Simulation summary

crystal; system; theory; remark; result
bare Mo(110) slab; "reaction MoCl5 → MoCl4* + Cl* at a full inhibitor layer of pyrrole (bound by pyrrole → C4H4N* + ½ H2; 4.6 per nm²), 1.54 nm² periodic slab, gas held at 10 Pa"; transition-state theory on optB88-vdW//r2SCAN+rVV10; "not checked against measurements; each molecule is taken to wait as the bound ion; from a constrained structure, not a true saddle; the adsorbed precursor is ionized, so this holds only at about one per cell; the inhibitors move aside, over an unknown barrier; the top may be a constrained point on the way into the layer; with estimated vibrations"; "Arrhenius activation energy referenced to the adsorbed state at 400 °C 1.71 eV; log10 k_fwd (k_fwd in s⁻¹, adsorbed reactant) at 400 °C -0.5; base-10 logarithm of the per-site forward rate in s⁻¹ at 400 °C, assuming no reverse reaction -0.5"
the gas-phase dissociative electron attachment e⁻ + Si(NH2)(NMe2) → Si(NH2) + NMe2⁻; -; r2SCAN-D4//ωB97X-D3(BJ); not checked against measurements; reaction threshold energy from thermochemistry at 0 K 3.07 eV